## amorphous Ga<sub>2</sub>O<sub>3</sub>, Ga atom (neighbours O at 1.91, 1.98, 2.01, 2.03 and 2.29 Å; nearest metal Ga at 2.81 Å; 1.71 Å from the defect) with the most spin in its sphere at an O vacancy (charge +1; the missing O was bonded to 3 Ga; nearest metals Ga at 1.7 Å, Ga at 2.0 Å, Ga at 2.8 Å, Ga at 3.1 Å and Ga at 3.4 Å)
HSE06 on r2SCAN geometries results
remark: not checked against measurements; a learned potential made the glass; it may ionize in a larger cell; this method's Ga and In couplings were 30 to 70% too small in two measured radicals; the isotropic part lacks core polarization; this form is never the stable one in HSE06
isotropic average Tr(A)/3 of the ⁶⁹Ga hyperfine tensor: 1797 MHz
principal hyperfine parameter A<sub>ii</sub>(⁶⁹Ga), smallest by absolute value: 1760 MHz
⁶⁹Ga hyperfine coupling A<sub>yy</sub> (intermediate-magnitude principal value): 1761 MHz
principal ⁶⁹Ga hyperfine coupling constant of largest magnitude: 1869 MHz

## amorphous InGaZnO<sub>4</sub>, Ga atom (neighbours O at 1.82, 1.88 and 1.88 Å; nearest metal Zn at 2.84 Å; 1.64 Å from the defect) with the most spin in its sphere at an O vacancy (charge +1; the missing O was bonded to 1 Ga and 3 Zn; nearest metals Ga at 1.6 Å, Zn at 2.0 Å, Zn at 2.7 Å, Zn at 2.8 Å and Ga at 3.6 Å)
HSE06 on r2SCAN geometries results
remark: not checked against measurements; a learned potential made the glass; this method's Ga and In couplings were 30 to 70% too small in two measured radicals; the isotropic part lacks core polarization; this form is never the stable one in HSE06
isotropic average Tr(A)/3 of the ⁶⁹Ga hyperfine tensor: 2005 MHz
principal hyperfine parameter A<sub>ii</sub>(⁶⁹Ga), smallest by absolute value: 1920 MHz
⁶⁹Ga hyperfine coupling A<sub>yy</sub> (intermediate-magnitude principal value): 1922 MHz
principal ⁶⁹Ga hyperfine coupling constant of largest magnitude: 2172 MHz

## amorphous Ga-Zn oxide (Ga:Zn = 5:1), Ga atom (neighbours O at 1.83, 1.84 and 1.92 Å; H at 1.55 Å; nearest metal Ga at 3.03 Å; 1.55 Å from the defect) at an O vacancy holding one H (charge 0; as H on metal; the missing O was bonded to 3 Ga; nearest metals Ga at 1.9 Å, Ga at 1.9 Å, Ga at 2.0 Å, Ga at 3.6 Å and Zn at 3.7 Å)
LAK on r2SCAN geometries results
remark: not checked against measurements; a learned potential made the glass; the isotropic part lacks core polarization; this form is never the stable one in HSE06
isotropic average Tr(A)/3 of the ⁶⁹Ga hyperfine tensor: 204 MHz
principal hyperfine parameter A<sub>ii</sub>(⁶⁹Ga), smallest by absolute value: 191 MHz
⁶⁹Ga hyperfine coupling A<sub>yy</sub> (intermediate-magnitude principal value): 192 MHz
principal ⁶⁹Ga hyperfine coupling constant of largest magnitude: 228 MHz

## amorphous In-Ga-Zn oxide (In:Ga:Zn = 1:4:1), Ga atom (neighbours O at 1.81, 1.81 and 1.86 Å; nearest metal In at 2.83 Å; 3.08 Å from the defect) at an O vacancy holding one H (charge 0; as H on metal; the missing O was bonded to 3 Ga; nearest metals Ga at 1.8 Å, Ga at 2.0 Å, Ga at 2.3 Å, In at 2.9 Å and Zn at 3.1 Å)
HSE06 on r2SCAN geometries results
remark: not checked against measurements; a learned potential made the glass; the structure isn't a minimum in HSE06; this method's Ga and In couplings were 30 to 70% too small in two measured radicals; the isotropic part lacks core polarization; this form is never the stable one in HSE06
isotropic average Tr(A)/3 of the ⁶⁹Ga hyperfine tensor: 239 MHz
principal hyperfine parameter A<sub>ii</sub>(⁶⁹Ga), smallest by absolute value: 204 MHz
⁶⁹Ga hyperfine coupling A<sub>yy</sub> (intermediate-magnitude principal value): 207 MHz
principal ⁶⁹Ga hyperfine coupling constant of largest magnitude: 304 MHz